First-principles data

AsB6N3P2 (Cm, #8)
functional: optB88-vdW
remark: doubtful: it includes the strain energy of another functional's geometry
mixing enthalpy with respect to Cm B2NP and Cm B2NAs: -6.112 meV/atom